crystal	case	theory	remark	binding energy of the Cu 2p3/2 photoemission line (zero at the Fermi level, calibrated using one measured line) [eV]	binding energy offset of the copper 2p3/2 photoemission peak from the substrate's own peak [eV]	Cu 2p3/2 BE shift from the substrate line (initial-state part only) [eV]	final-state contribution to the Cu 2p3/2 core-level shift relative to the substrate peak [eV]
pristine copper (111) substrate	surface Cu atom (bonded to 9 Cu, and to O of the adsorbate; 0.1 Å above the adsorbate-free surface's top heavy atom; one of 2 alike) beside intact adsorbed Ti(OMe)4, coverage 1.14 per nm²	r²SCAN ΔSCF on r²SCAN+rVV10 geometries	its lab check passed, but had no case like this	932.52	-0.28	-0.22	-0.06